Simulation summary

Crystal, Symmetry, System, Method, Cell volume per atom [A^3/atom]
Cu2C2N2SeS, P3m1, 2 + 2 superlattice, HSE06, 19.2